DFT results

r2SCAN run on trigonal In2VTi3C2 (P3m1) finished: states at the Fermi level per eV per atom of its element (Ti 3d) = 0.46, states at the Fermi level per eV per atom of its element (V 3d) = 0.79, states at the Fermi level per eV per atom of its element (In 5s) = 0.016, states at the Fermi level per eV per atom of its element (In 5p) = 0.084, states at the Fermi level per eV per atom of its element (C 2p) = 0.019
r2SCAN run on Ni2Ta11Se8 (Pnnm) finished: states at the Fermi level per eV per atom of its element (Ni 3d) = 1.04, states at the Fermi level per eV per atom of its element (Ta 5d) = 0.88, states at the Fermi level per eV per atom of its element (Se 4p) = 0.17
r2SCAN run on hexagonal Al3AuRhNiZr3 (P-6) finished: states at the Fermi level per eV per atom of its element (Zr 4d) = 0.40, states at the Fermi level per eV per atom of its element (Ni 3d) = 0.20, states at the Fermi level per eV per atom of its element (Rh 4d) = 0.19, states at the Fermi level per eV per atom of its element (Au 5d) = 0.076, states at the Fermi level per eV per atom of its element (Al 3p) = 0.13
r2SCAN run on hexagonal ZnCo3Nb2 (P6_3/mmc) finished: states at the Fermi level per eV per atom of its element (Nb 4d) = 1.00, states at the Fermi level per eV per atom of its element (Co 3d) = 0.91, states at the Fermi level per eV per atom of its element (Zn 3d) = 0.025
r2SCAN run on Na3TlF7 (Cm) finished: states at the Fermi level per eV per atom of its element (Tl 6s) = 0.001, states at the Fermi level per eV per atom of its element (Tl 6p) = 0.002, states at the Fermi level per eV per atom of its element (F 2p) = 0.10
r2SCAN run on Y2RhPtAl4 (Amm2) finished: states at the Fermi level per eV per atom of its element (Y 4d) = 0.88, states at the Fermi level per eV per atom of its element (Rh 4d) = 0.36, states at the Fermi level per eV per atom of its element (Pt 5d) = 0.17, states at the Fermi level per eV per atom of its element (Al 3p) = 0.42
r2SCAN run on orthorhombic Ag2IrLa5 (Pbam) finished: states at the Fermi level per eV per atom of its element (La 5d) = 1.20, states at the Fermi level per eV per atom of its element (La 4f) = 0.13, states at the Fermi level per eV per atom of its element (Ir 5d) = 0.17, states at the Fermi level per eV per atom of its element (Ag 4d) = 0.061
r2SCAN run on tetragonal Pd4LaCaSi4 (P4/mmm) finished: states at the Fermi level per eV per atom of its element (Ca 3d) = 0.48, states at the Fermi level per eV per atom of its element (La 5d) = 0.76, states at the Fermi level per eV per atom of its element (La 4f) = 0.080, states at the Fermi level per eV per atom of its element (Pd 4d) = 0.34, states at the Fermi level per eV per atom of its element (Si 3p) = 0.45
r2SCAN run on trigonal Pt6SrB4 (P-3m1) finished: states at the Fermi level per eV per atom of its element (Sr 4d) = 0.053, states at the Fermi level per eV per atom of its element (Pt 5d) = 0.25, states at the Fermi level per eV per atom of its element (B 2p) = 0.25
r2SCAN run on orthorhombic Pt5Hf (Cmmm) finished: states at the Fermi level per eV per atom of its element (Hf 5d) = 0.23, states at the Fermi level per eV per atom of its element (Pt 5d) = 0.63
r2SCAN run on tetragonal AlMnRu2 (P4/mmm) finished: states at the Fermi level per eV per atom of its element (Ru 4d) = 0.80, states at the Fermi level per eV per atom of its element (Mn 3d) = 0.39, states at the Fermi level per eV per atom of its element (Al 3p) = 0.18
r2SCAN run on NbCoPd (Cmcm) finished: states at the Fermi level per eV per atom of its element (Nb 4d) = 0.69, states at the Fermi level per eV per atom of its element (Co 3d) = 0.53, states at the Fermi level per eV per atom of its element (Pd 4d) = 0.18
r2SCAN run on orthorhombic AlGa3Hf3 (Cmcm) finished: states at the Fermi level per eV per atom of its element (Hf 5d) = 0.79, states at the Fermi level per eV per atom of its element (Ga 4s) = 0.009, states at the Fermi level per eV per atom of its element (Ga 4p) = 0.16, states at the Fermi level per eV per atom of its element (Al 3p) = 0.11
r2SCAN run on rhombohedral RhNi3Ti4 (R-3m) finished: states at the Fermi level per eV per atom of its element (Ti 3d) = 1.26, states at the Fermi level per eV per atom of its element (Ni 3d) = 0.75, states at the Fermi level per eV per atom of its element (Rh 4d) = 0.26
r2SCAN run on orthorhombic Ir2Rh2Co (Immm) finished: states at the Fermi level per eV per atom of its element (Co 3d) = 1.09, states at the Fermi level per eV per atom of its element (Rh 4d) = 1.03, states at the Fermi level per eV per atom of its element (Ir 5d) = 1.05
r2SCAN+rVV10 run on rhombohedral Bi8Se9 (R-3m) finished: states at the Fermi level per eV per atom of its element (Bi 6s) = 0.001, states at the Fermi level per eV per atom of its element (Bi 6p) = 0.075, states at the Fermi level per eV per atom of its element (Se 4p) = 0.007